{"formula": "tetragonal Y2HfP3", "sg": "No. 139", "xc": "SevenNet-l3i5 (machine-learned potential)", "energy of formation [eV per atom]": -1.5}